compound & space group & case & functional & remark & result \\
\hline
UPt & Cmcm & - & r2SCAN meta-GGA & - & bulk modulus B 116 GPa \\
Pr3Re2O9 & P-1 & gap: HSE06, wavelength: 589, thickness: 500 & r²SCAN with independent particles and HSE06's gap, where absorption reaches 1 per μm & by direct transitions alone, 0.11 eV above the indirect gap & absorption onset (α = 1 μm⁻¹) 1.25 eV \\
orthorhombic La3Ni3Al(130) slab & No. 63 & non-spin-polarized & r2SCAN meta-GGA & - & WF 2.9 eV \\
Sc3AlSi2 & Cmcm & (103) surface & r²SCAN+rVV10 & - & surface energy σ 1.5 J/m2 \\